Computed values

Within r2SCAN+rVV10, monoclinic Hg$_3$SnTe$_2$Cl$_6$ (space group C2/m, no. 12) is found to have an E(VB) − E(VB−1) of 0.03 eV.
Within r2SCAN+rVV10, monoclinic C$_{15}$H$_{20}$N$_4$ (space group C2/m, no. 12) is found to have an E(VB) − E(VB−1) of 0.04 eV.